{"formula": "Eu6TeO12", "sg": "R-3", "xc": "r²SCAN", "bulk over shear modulus": 2.12, "longitudinal sound speed [km/s]": 5.51, "transverse sound speed [km/s]": 2.96, "mean sound speed [km/s]": 3.31, "Debye temperature [K]": 405, "minimum lattice thermal conductivity [W/(m K)]": 1.1}
{"formula": "TaNbNiRh", "sg": "P4mm", "xc": "r²SCAN", "states at Fermi level with spin-orbit coupling [per eV per atom]": 0.53, "cohesive energy with spin-orbit coupling [eV/atom]": 6.25}
{"formula": "antiperovskite La3InN", "xc": "r2SCAN+rVV10", "interband ε2 (0.5 eV)": 1.1, "interband ε2 (0.75 eV)": 17, "interband ε2 (1 eV)": 19, "interband ε2 (1.25 eV)": 29, "interband ε2 (1.5 eV)": 37, "interband ε2 (2 eV)": 17}
{"formula": "BaSnF6 (barium hexafluorostannate)", "sg": "Cmme", "xc": "HSE06", "theoretical band gap [eV]": 6.89}